formula	symmetry	system	theory	result
TiRu	P4/nmm	on the lattice of TiCu	PBE+SOC	DOS within ~0.2 eV of E_F 0.808 states/eV per atom; ⟨v_F⟩ 3.337 10⁵ m/s
MnNiO₂	I4₁/amd	-	AM05	DOS within ~0.2 eV of E_F 0.671 states/eV per atom; electron spin polarization in an energy window around E_F 0.83 %; maximum local spin moment 4.127 Bohr magnetons
Pt2Bi	P4/nmm	+0.5% biaxial strain in the (100) plane	r2SCAN+rVV10	DOS within ~0.2 eV of E_F 0.457 states/eV per atom
HfTaSiGe	Pmn2₁	-	LDA (VWN)	DOS within ~0.2 eV of E_F 0.531 states/eV per atom